DFT results

Within r²SCAN, Pt2Cu3Al5 (#123) is found to have a theoretical density of 8.742 g cm⁻³, an average nearest-neighbor distance ⟨d_NN⟩ of 2.596 Å, a lattice constant a of 3.092 Å, a unit cell dimension c of 14.22 Å and a mean first-shell distance at the Cu site of 2.727 Å.
BaSrPb (P4/nmm) (on the lattice of BaCaPb) was studied in N12, where its arithmetic mean of the Voigt and Reuss shear moduli equals 10.94 GPa, its Young's modulus (Voigt–Reuss–Hill average) equals 29.00 GPa, its elastic constant C11 equals 41.76 GPa, its elastic constant C12 equals 15.71 GPa, its elastic constant C13 equals 22.08 GPa and its elastic constant C33 equals 48.33 GPa.
ScOCl (scandium oxychloride) (#59) was studied in rev-vdW-DF2, where its atomic volume equals 18.6 A^3/atom.
Au2CuPbS4 (I-42m) was studied in PET-OMat-S (machine-learned potential), where its atomic volume equals 23.2 A^3/atom.